DFT results

We ran r2SCAN meta-GGA on a Si dangling bond (backed by three O) with added OH near the interface of SiO2 on Si(001) (model 2) (in the amorphous SiO$_2$, 2.6 Å away from interface 1) (remark: one site in one model; the site was built around H, so may be tight; a lower structure may be missing; its depth differs with its charge; not checked against measurements) and found that its E$_b$ (positive if bound) relative to an isolated OH radical at fixed charge 0 is 6.00 eV, its OH removal energy to a free OH radical with E$_F$ at the silicon valence-band maximum is 6.00 eV, its E$_b$ relative to an isolated OH radical (positive if bound), E$_F$ at midgap of Si is 6.00 eV and its binding energy relative to an isolated OH radical (positive if bound), E$_F$ at the Si conduction-band minimum is 6.00 eV.
We ran r2SCAN meta-GGA on a Ge dangling bond (backed by two Ge and one Si) with added OH near the interface of SiO2 on relaxed Si0.25Ge0.75(001) (distance from interface 2 into the Si$_{0.25}$Ge$_{0.75}$: 0.5 Å) (remark: one site in one model; the site was built around H, so may be tight; a lower structure may be missing; the passivant doesn't stay bonded at the defect; the defect moves or rebonds away from this site; its rebonding leaves an atom further out short of a bond; its depth differs with its charge; not checked against measurements) and found that its E$_b$ (positive if bound) relative to an isolated OH radical at fixed charge -1 is 2.60 eV.
We ran HSE06 hybrid DFT on a Ge dangling bond (backed by two Ge and one O) with added OH near the interface of Al2O3 on Ge(001) (0.2 Å into the Ge from interface 2, the lower (001) face of Ge against Al2O3) (remark: one site in one model; the site was built around H, so may be tight; a lower structure may be missing; the passivant also bonds to other atoms; not checked against measurements) and found that its E$_b$ (positive if bound) relative to an isolated OH radical at fixed charge 0 is 3.33 eV, its OH removal energy to a free OH radical with E$_F$ at the germanium valence-band maximum is 2.98 eV, its E$_b$ relative to an isolated OH radical (positive if bound), E$_F$ at midgap of Ge is 3.15 eV and its binding energy relative to an isolated OH radical (positive if bound), E$_F$ at the Ge conduction-band minimum is 2.82 eV.
We ran HISS on an In dangling bond (backed by two P and one O) with added OH near the interface of Al2O3 on In-terminated InP(001) (depth 0.4 Å in InP from interface 1, upper cation-terminated InP(001)/Al$_2$O$_3$ interface) (remark: one site in one model; includes a wider rearrangement of the stack; the site was built around H, so may be tight; a lower structure may be missing; the passivant also bonds to other atoms; not checked against measurements) and found that its ΔE$_b$ (positive if bound) relative to a free OH radical for E$_F$ = E$_{VBM}$(InP) is 2.55 eV and its E$_b$ relative to an isolated OH radical (positive if bound), E$_F$ at midgap of InP is 3.40 eV.